Calculated properties

Si(100)-(2×1) with coadsorbed OH and H (one pair per dimer, all OH along one edge of the dimer row), loss peak (mostly the Si-H stretch of SiH bonded to three Si) in the infrared difference spectrum (after less before, reacting groups only, field normal to the surface, 20 cm-1 line width) of the step O-H* + MoO2Cl2 → O-MoO2Cl* + HCl, A_cell = 1.2 nm² | r2SCAN+rVV10 (remark: the product may have lower forms) | harmonic wavenumber: 2149 cm-1
low-cristobalite SiO₂(101) (single-silanol coverage: 4.9 nm⁻²), band of the Si-O stretch of OH bonded to Si (mixed with the motion of the slab's own bonds; the lower in wavenumber of 2 such; one mode per cell) at the reacting site after the step O-H* + HfCl4 → O-HfCl3* + HCl, A_cell = 1.6 nm² | PBEsol (remark: such values missed their lab check in r2SCAN+rVV10; the product may have lower forms) | harmonic wavenumber: 911 cm-1